Simulation summary

* Al3Si5N9O (Pbcm): HSE06 theoretical band gap 2.56 eV